Task: estimate the r²SCAN result for tetragonal Li3RhAl4 (102) (I4/mmm).
Answer: surface energy 1.16 J/m2

Task: estimate the r²SCAN result for C36 NbZn2 (11-22).
Answer: surface energy 2.16 J/m2

Task: estimate the r²SCAN result for hexagonal W2Mn3Si (11-21) (P6_3/mmc).
Answer: surface energy 2.59 J/m2

Task: estimate the r²SCAN result for cubic Li4ScF7 (100) (F-43m).
Answer: surface energy 0.65 J/m2

Q: What does r2SCAN+rVV10 give for monoclinic K2TeI6 (10-2) (P2_1/c)?
A: The surface energy is 0.14 J/m2.

Task: estimate the r²SCAN result for orthorhombic Mn3Ga2Al (131) (Cmmm).
Answer: surface energy 1.30 J/m2

Task: estimate the r²SCAN result for the (101) surface of MnCoB3 (Cmcm).
Answer: surface energy 1.77 J/m2

Task: estimate the r2SCAN+U result for the (012) surface of NiC2O4 (P21/c).
Answer: surface energy 0.40 J/m2

Task: estimate the r2SCAN+rVV10 result for monoclinic ordered CdSnSb1.5P0.5 (111) (C2).
Answer: surface energy 0.55 J/m2

Q: What does r2SCAN+D4 give for the (10-1) surface of C6N4 (P21/c)?
A: The surface energy is 0.15 J/m2.

Task: estimate the r2SCAN+rVV10 result for rhombohedral Fe5Ge2 (0001) (R-3m).
Answer: surface energy 1.82 J/m2

Q: What does r2SCAN+rVV10 give for the (310) surface of Cu2SiS3 (Cmc21)?
A: The surface energy is 0.58 J/m2.